When In<sub>2</sub>GaAs<sub>3</sub> (#44) is calculated with PET-MAD-S 1.6 (machine-learned potential), the lowest optical phonon at the zone centre (negative if imaginary) is 57.94 cm⁻¹.
When zinc-blende cadmium sulfide (#216) ((110)-plane biaxial strain: +1.5%, cell clamped out of plane) is calculated with DFT-PBEsol, the lowest optical phonon at the zone centre (negative if imaginary) is 220.4 cm⁻¹.
We ran SevenNet-l3i5 (machine-learned potential) on ScCuOTe (#25) ((001) biaxial strain, ε = +3%) and found that its lowest optical phonon at the zone centre (negative if imaginary) is 37.03 cm⁻¹.
We ran SevenNet-l3i5 (machine-learned potential) on W<sub>2</sub>GeSiO<sub>8</sub> (#82) and found that its lowest optical phonon at the zone centre (negative if imaginary) is 85.81 cm⁻¹.
When wurtzite gallium nitride (#186) ((11-20)-plane biaxial strain: +3%, cell clamped out of plane) is calculated with DFT-PBEsol, the lowest optical phonon at the zone centre (negative if imaginary) is 136.4 cm⁻¹.
We ran MACE-MPA-0 (machine-learned potential) on LaFeIn2 (Cmmm) and found that its lowest optical phonon at the zone centre (negative if imaginary) is 33.24 cm⁻¹.
When HgCd3S2Se2 (P3m1) (+3% biaxial strain in the (0001) plane) is calculated with SevenNet-l3i5+D3(BJ) (machine-learned potential), the lowest optical phonon at the zone centre (negative if imaginary) is 24.05 cm⁻¹.
We ran SevenNet-0 (machine-learned potential) on SrMgCl<sub>4</sub> (#36) and found that its lowest optical phonon at the zone centre (negative if imaginary) is 37.45 cm⁻¹.